DFT results

monoclinic ZrO2 (space group P21/c), Te on O's site, charge -1, spin 1/2, on the O site with 3 Zr at a mean 2.09 Å, about C1 symmetry, nucleus: Zr with 7 O at 2.04 to 2.39 Å and 1 Te at 3.41 Å, 4.12 Å from the atom with the most spin; DD-PBE0 on HSE06 geometries (remark: not checked against measurements); ⁹¹Zr quadrupole coupling constant CQ: 31.8 MHz
hafnium zirconate (HfZrO4) (space group Pc, no. 7), Zr-site La next to Hf-site Al, polar orthorhombic phase, Hf and Zr in alternate (001) planes, charge -1, spin 1/2, about C1 symmetry, nucleus: Zr with 7 O at 2.06 to 2.28 Å, 2.14 Å from the atom with the most spin; HSE (remark: this charge is never the stable one); ⁹¹Zr quadrupole coupling constant CQ: 30.2 MHz; EFG asymmetry (Vxx − Vyy)/Vzz: 0.38; spin density integrated over the atom's Voronoi cell: -0.019 electrons; Ns↑ − Ns↓ in the atom's PAW sphere: -0.003 electrons; p-projected spin magnetization within the atom's PAW sphere: -0.001 electrons; atomic d spin population ρd (PAW sphere): -0.014 electrons